Computed values

Compound; Symmetry; observed; Functional; Result
WTi3C4; #139; -; DFT (r2SCAN); "ρ 7.71 g/cm³; E_hull (compound itself excluded from the hull) 15 meV per atom; cohesive energy 7.35 eV atom⁻¹; DOS at the Fermi level 0.27 per eV per atom"
Au3Rb2Sb4; #12; -; DFT (r2SCAN); "ρ 6.78 g/cm³; E_hull (compound itself excluded from the hull) 170 meV per atom; cohesive energy 2.64 eV atom⁻¹; DOS at the Fermi level 0.26 per eV per atom"
Zn2Li3SbO6; #12; -; DFT (r2SCAN); "ρ 5.32 g/cm³; E_hull (compound itself excluded from the hull) 13 meV per atom; cohesive energy 4.15 eV atom⁻¹"
Tc2Co2MgO8; #44; -; r²SCAN+U; "ρ 5.49 g/cm³; E_hull (compound itself excluded from the hull) 122 meV per atom"
Bi5LaO9; #8; -; r²SCAN+rVV10; "ρ 8.89 g/cm³; E_hull (compound itself excluded from the hull) 73 meV per atom; cohesive energy 4.54 eV atom⁻¹"
SiSe (silicon monoselenide); #36; -; r²SCAN+rVV10; "ρ 3.64 g/cm³; E_hull (compound itself excluded from the hull) 47 meV per atom; cohesive energy 4.09 eV atom⁻¹"
AlTcV; #107; -; DFT (r2SCAN); "ρ 6.92 g/cm³; E_hull (compound itself excluded from the hull) -29 meV per atom; cohesive energy 5.33 eV atom⁻¹; DOS at the Fermi level 0.30 per eV per atom"
In4GeSb2Te; #121; -; r²SCAN+rVV10; "ρ 5.59 g/cm³; E_hull (compound itself excluded from the hull) 6 meV per atom; cohesive energy 3.03 eV atom⁻¹"
Ta2Zr2C3; #12; -; DFT (r2SCAN); "ρ 10.21 g/cm³; E_hull (compound itself excluded from the hull) 28 meV per atom; cohesive energy 8.01 eV atom⁻¹; DOS at the Fermi level 0.31 per eV per atom"
AgPS; #62; -; r²SCAN+U; "ρ 4.55 g/cm³; E_hull (compound itself excluded from the hull) 35 meV per atom"
InPrRa2Se5; #36; -; r²SCAN+rVV10; "ρ 6.32 g/cm³; E_hull (compound itself excluded from the hull) -7 meV per atom"
Ag2SO3 (silver(I) sulfite); #14; density 5.4 g/cm³; r²SCAN+rVV10; "ρ 5.75 g/cm³; E_hull (compound itself excluded from the hull) 103 meV per atom; cohesive energy 3.81 eV atom⁻¹"
CdMg2O3; #139; -; r²SCAN+rVV10; "ρ 5.37 g/cm³; E_hull (compound itself excluded from the hull) 122 meV per atom; cohesive energy 4.58 eV atom⁻¹"
Pm6CdIn5; Immm; -; DFT (r2SCAN); "ρ 7.63 g/cm³; E_hull (compound itself excluded from the hull) -2 meV per atom; DOS at the Fermi level 0.56 per eV per atom"
chalcopyrite lithium aluminum ditelluride; -; -; r²SCAN+rVV10; "ρ 4.05 g/cm³; E_hull (compound itself excluded from the hull) -56 meV per atom; cohesive energy 3.42 eV atom⁻¹"
LiLa2NbO6; P21/c; -; DFT (r2SCAN); "ρ 6.10 g/cm³; E_hull (compound itself excluded from the hull) 5 meV per atom; cohesive energy 6.61 eV atom⁻¹"